compound	space group	theory	result
AlCd₂LiTe₄	Pmn2₁	r²SCAN+rVV10	formation energy from the elements -0.67 eV atom⁻¹
CdSb₂O₆	P-31m	r²SCAN+rVV10	net magnetization 0.00 Bohr magnetons per atom
W₃GaInO₁₂	P2₁3	DFT-PBEsol	net magnetization 0.00 Bohr magnetons per atom
V₃Ti₂C₄	C2/m	DFT-r2SCAN	formation energy from the elements -0.74 eV atom⁻¹